Simulation summary

Formula	Symmetry	System	Theory	Result
TaRuAs	F-43m, cubic	-	PBEsol	mean atomic volume 17 Å3/atom
YScLu4Ta2O14	C2/m	-	SevenNet-l3i5 (machine-learned potential)	Debye temperature from elastic constants 454.1 K
Ga4C3	R-3m, rhombohedral	under biaxial strain of -0.8% in the (0001) plane	PET-OMat-S (machine-learned potential)	lowest Γ-point phonon frequency excluding acoustic modes (imaginary reported as negative) 93.43 1/cm
Hf3Ge3N8	R-3m, rhombohedral	under biaxial strain of +1.5% in the (11-20) plane	PBEsol	mean atomic volume 12 Å3/atom